1. Tl2ReCl2Br4 (space group C2/m), (110) surface, 23.0 Å film: DFT (r2SCAN) (remark: not the ground state) E_vac − E_CBM 4.70 eV
2. La-Y-Pd-Ga compound LaYPd5Ga2 (space group P4/mmm, no. 123), neutral La antisite on the Y site, 36-atom supercell: DFT (r2SCAN) mean outward NN displacement Δr around the defect 0.024 Å, maximum change in position of a host atom 0.027 Å
3. ScHf2Si2 (space group P4/mbm), (100) surface, 10.5 Å film: DFT (PBEsol) calculated energy band gap 0.00 eV
4. Bi1 N2 S1 Ti4 (space group P-6m2, no. 187): DFT (PBEsol) average volume per atom 13.4 A^3/atom
5. copper hafnium phosphide (CuHfP2) (space group P4/nmm, no. 129), (101) slab, 9.9 Å thin film: HSEsol electron work function 5.12 eV
6. La-In compound La3In2, (010)-oriented film, approximately 7 Å thick, with Al on the outermost In sites: DFT (PBEsol) electron work function 3.91 eV
7. As1 B4 P3 (space group P-43m, no. 215): DFT (PBEsol) crystallographic density D_x 3.638 g cm⁻³, mean nearest-neighbor separation 1.977 Å, cell length a 4.584 Å, mean bond length at the P site for 4-fold coordination 1.968 Å, mean bond length at the As site for 4-fold coordination 2.037 Å
8. delafossite silver aluminate (space group R-3m, no. 166), Zn substitutional on Ag, sublattice concentration 1/7: DFT (LDA) (remark: doubtful: it includes the strain energy of another functional's geometry) ΔE_sub -0.05 eV
9. I2 Mg2 Se1, Te substitutional on Se in a sheet, sublattice concentration 1/7: hybrid DFT (HSE06) ionization potential (IP) 6.76 eV
10. Pt8PdCu2 (space group C2/m), (100) surface, 13.4 Å film: DFT (PBEsol) DOS within ~0.2 eV of E_F 1.379 states/eV per atom
11. Cd3 Se2 Te3 Zn2 (space group Imm2, no. 44): DFT (r2SCAN) calculated energy band gap 1.08 eV
12. Co-Au-Cu-Sn compound CoAuCu4Sn6 (space group C2/m, no. 12): DFT (PBEsol) formation enthalpy -0.10 eV atom⁻¹